| Crystal | Space group | Method | ωp [eV] | Root-mean-square Fermi velocity [×10⁵ m/s] | Figure of merit ρ0λ [×10⁻¹⁶ Ω m²] | ωp,min [eV] | Largest principal plasma frequency [eV] | Figure of merit ρλ along the optimal transport axis [×10⁻¹⁶ Ω m²] |
|---|---|---|---|---|---|---|---|---|
| Pt6BBi2 | C2/m | DFT (r2SCAN) | 3.32 | 4.20 | 21.1 | 3.17 | 3.51 | 18.8 |